DFT results

CCSD(T)//ωB97X-D3(BJ) gives the gas-phase ion-pair formation e⁻ + AlMe2(AsH3) → AlMe2⁻ + AsH3⁺ + e⁻ (remark: not checked against measurements) a 0 K thermochemical threshold energy of 8.99 eV.
harmonic transition-state theory on rev-vdW-DF2 gives SiFI$_{2}$* → SiFI* + I* on Ru/Si-terminated RuSi(110) with the CsCl structure (remark: this method missed its lab check on barriers) a lg(k$_{fwd}$/s⁻¹) at 200 °C of 9.5, a lg(k$_{fwd}$/s⁻¹) at 300 °C of 10.1, a lg(k$_{fwd}$/s⁻¹) at 400 °C of 10.5 and a log10 of the backward rate constant in site⁻¹ s⁻¹ at 300 °C and unit coverages of 10.6.
RPA+rSE@PBEsol//r2SCAN+rVV10 predicts that H$_{2}$O on the (101) face of low-cristobalite SiO$_{2}$ bearing 4.9 single silanol groups per nm² (coverage 0.61 per nm², intact) (remark: the same calculation in CCSD(T)-corrected RPA+rSE missed its lab check) has an E$_{ads}$ (negative for stable adsorption) of -0.69 eV.
r²SCAN predicts that Rh$_\text{i}$ in sapphire (aluminum(III) oxide) (net spin 1 μB at charge +2 and 2 μB at charge +1) has a mass-weighted displacement ΔQ between charge states +2 and +1 of 1.45 amu^½ Å and a maximum displacement of any atom between the q = +2 and q = +1 geometries of 0.13 Å.
ωB97M-V/SMD//B3LYP-D4 gives rupture of the Ge–Si bond of GeH$_{2}$(SiH$_{3}$)-SiH$_{3}$ (a molecular model of SiGe) by F⁻-assisted water attack in aqueous medium (3 further explicit waters, etchant at 1 mol/L, direct path with no adduct) (remark: this method missed its lab check) a ΔG$_{RC}$ relative to isolated reactants (T = 25 °C) of 19.8 kJ/mol, a free energy at 25 °C of the bond-cleaved intermediate with a new group on the centre, relative to the isolated reactants of 168.9 kJ/mol and a G$_{rel}$ of the product complex (25 °C, reference: infinitely separated reactants) of 34.9 kJ/mol.
HSE06 on r2SCAN+rVV10 geometries predicts that the 180° domain wall on (21-30) in wurtzite CdSe (an IDB* with a kink every 2½ cells, whose step moves those kinks, at +3% biaxial strain across the polar axis) (remark: not checked against measurements; small changes of the gap are unreliable) has a theoretical band-gap energy (of a single domain, on the supercell's k-mesh) of 1.4 eV, a theoretical band-gap energy (with the walls, on the supercell's k-mesh) of 1.4 eV, a valence band edge relative to the single-domain value of 0.02 eV and a conduction band offset relative to a single domain of 0.02 eV.
r²SCAN predicts that an extra aluminum atom in porous organosilicate glass (SiCOH) with a 2:3 methyl-to-Si ratio (charge 0, mean over cells' lowest sites) (remark: not checked against measurements; the glass is a bond-switching model) has an E$_{sol}$ (ref. bulk Al) of 2.13 eV and a solution energy relative to an isolated Al atom of -1.46 eV.
r2SCAN+rVV10 gives the 180° DW on (11$\bar{2}$0) in wurtzite-type Al$_{0.583}$Sc$_{0.208}$Y$_{0.208}$N (the armchair inversion boundary, one random arrangement of 240 sites) a mean Al bond length in the bulk-like region of a domain of 1.928 Å, a mean Sc bond length in the bulk-like region of a domain of 2.108 Å, a mean Y bond length in the bulk-like region of a domain of 2.276 Å, a mean Al bond length at the domain wall of 1.923 Å, a mean Sc bond length at the domain wall of 2.132 Å and a mean Y bond length at the domain wall of 2.275 Å.